Computed values

Compound & Symmetry & Method & First-neighbor distance r(Rh–B) [Å] & First-neighbor distance r(La–Rh) [Å] \\
\hline
La$_{3}$Rh$_{7}$B$_{2}$ & I4/mmm & r2SCAN meta-GGA & 2.05 & 2.63 \\